monoclinic HfO2 [P21/c], interstitial H next to interstitial N, net spin 0 μB at charge +2 and 1 μB at charge +1, in a metastable form at charge +2 by r2SCAN (remark: one charge is never the lowest (negative U)) → mass-weighted displacement ΔQ between the charge states (+2/+1) 5.25 amu^½ Å, largest displacement of an atom between the charge states (+2/+1) 0.64 Å